First-principles data

the reaction HI* + F* → HF* + I* on Mo(110) | RPBE//rev-vdW-DF2 (remark: not checked against measurements) | energy change of the surface reaction, each species adsorbed on its own: -0.91 eV
antipolar orthorhombic Hf0.5Zr0.5O2 (space group Pbca) in which aluminum and yttrium substitute for 6.25% and 6.25% of the cations, respectively, and 3.12% of the oxygen sites are left empty to compensate, relaxed lattice parameters and positions (zero stress), one Hf14Zr14Al2Y2O62 SQS, no configurational averaging | DFT (PBEsol) (remark: not checked against measurements) | smallest pseudocubic lattice constant: 5.031 Å | length of the middle pseudocubic axis: 5.061 Å | long-axis lattice parameter of the pseudocubic cell: 5.196 Å
reaction Ru(acac)3(g) + 9 O2(g) → Ru(s) + 9 CO2(g) + 6 CO(g) + 21/2 H2(g), acac: acetylacetonate | ωB97M-V with measured sublimation enthalpies (remark: this method missed its lab check) | enthalpy change of the reaction at 298 K: -31.32 eV
free-standing hexagonal BN monolayer with one B atom replaced by Cu | dielectric-dependent range-separated hybrid r2SCAN | favoured charge state q for E_F in the middle of the gap: 0.00 e | largest stable q (signed): 0.00 e | q_min (stable charge states): -1 e
a-SiO2 with an OH site density of 4.1 sites/nm², reaction O-H* + Hf(OtBu)4 → O-Hf(OtBu)3* + tBuOH (Hf(OtBu)4 = tetrakis(tert-butoxo)hafnium) at a full inhibitor layer of bis(dimethylamino)dimethylsilane (bound by SiMe2(NMe2)2 + H* → SiC4H12N* + C2H7N; 2.1 per nm²), A = 1.45 nm², P = 10 Pa | transition-state theory on ωB97M-V//r2SCAN+rVV10 (remark: not checked against measurements; one patch of a glass that a learned potential made; the slab has a lower form; with estimated vibrations) | decadic logarithm of the reverse reaction rate constant, k in s⁻¹, at 250 °C: 4.9 | log10 k_des (k_des in s⁻¹) for the gaseous product at 250 °C: 11.7 | decadic logarithm of the reaction probability per incident molecule at 250 °C: -13.0
TiN(001)/m-HfO2(010)/TiN(001) stack with 3.7 extra O atoms per nm², O atom (bonded to 1 Mg at 1.96 Å and 2 Hf at 1.96 to 2.06 Å; bonded to the added Mg; 4.2 Å into the monoclinic HfO2(010) from the electrode's outer plane) at Mg on Hf's site (3.2 Å into the monoclinic HfO2(010) from the electrode's outer plane) in a stack | PBEsol ΔSCF on r2SCAN geometries (remark: atoms' shifts narrowly missed their lab check; one small model of the interface; the shift's zero is unsure by a few tenths of an eV) | O 1s core-level shift relative to the mean binding energy 3 to 5.5 Å from the metal in defect-free monoclinic HfO2(010): -0.73 eV | frozen-orbital (initial-state) contribution to the O 1s BE shift relative to the mean line of defect-free monoclinic HfO2(010) at 3–5.5 Å from the metal: -0.90 eV | O 1s ΔBE, final-state part (ref. mean line 3–5.5 Å from the metal in defect-free m-HfO2(010)): 0.17 eV
neutral Ca atom interacting with a neutral Hg atom in vacuum, lowest electronic state found, relative to the separated-atom limit | scalar-relativistic ωB97M-V (remark: not checked against measurements) | interatomic potential at 1.3 Å: 52.20 eV | interatomic potential at 1.4 Å: 36.32 eV | interatomic potential at 1.5 Å: 25.73 eV | interatomic potential at 1.6 Å: 18.57 eV | interatomic potential at 1.8 Å: 9.971 eV | interatomic potential at 2 Å: 5.554 eV
polar orthorhombic HfO2 with both Sn substitution (6.25% of cation sites) and uncompensated O-site vacancies (1.56% of O sites), mechanically free, single Hf30Sn2O63 SQS, monodomain, long axis as 1, polarization as 3, sign of P taken from the fluorite reference | DFT (r2SCAN) (remark: not checked against measurements) | piezoelectric strain constant d33: -1.4 pm/V | piezoelectric strain constant d31: -5.5 pm/V | piezoelectric strain constant d32: -2.0 pm/V | piezoelectric strain constant d15: -4.6 pm/V | piezoelectric strain constant d24: 6.2 pm/V | effective d33,f of a film clamped by its substrate, along c: -3.35 pm/V
a-InGaZnO4 model prepared by cooling at 3 K/ps, In atom (bonded to 5 O and 1 H; to 5 O without the defect; 1.95 Å from the defect) at interstitial H (charge -1; as H on metal; nearest metals Zn at 1.7 Å, In at 2.0 Å, Ga at 2.4 Å, Zn at 3.0 Å and Ga at 3.1 Å) | HSE06 on r2SCAN geometries (remark: such values missed their lab check, which had only other elements; a learned potential made the glass; usually not the lowest form at this charge; the sign means little, as η is near 1) | nuclear quadrupole interaction constant C_Q(¹¹⁵In): 235 MHz
O⁺ elimination from ReOF4⁺ in vacuum to yield ReF4 | ωB97M-V//ωB97X-D3(BJ) (remark: not checked against measurements) | dissociation energy at 0 K: 9.19 eV
gas-phase dissociative ionization e⁻ + TiCl2(OtBu) → TiCl2 + OtBu⁺ (rearranged) + 2 e⁻ | PBE0-D3(BJ)//ωB97X-D3(BJ) (remark: not checked against measurements) | minimum energy thermochemically required for the reaction at 0 K: 10.48 eV
a-HfO2 with an OH site density of 6.7 sites/nm², reaction O-H* + MoO2Cl2 → O-MoO2Cl* + HCl at a full inhibitor layer of trimethoxy(propyl)silane (bound by Si(nPr)(OMe)3 + H* → SiC5H13O2* + CH4O; 2.5 per nm²), less one molecule per cell,, lateral cell area: 1.19 nm² | rev-vdW-DF2//r2SCAN+rVV10 (remark: not checked against measurements; an unconfirmed saddle; one patch of a glass that a learned potential made) | E_TS relative to the separated reactants: -0.55 eV | ΔE‡ (from the adsorbed state): 0.72 eV | ΔE_TS = E_TS(with inhibitor) − E_TS(without inhibitor), best site on each surface: 0.25 eV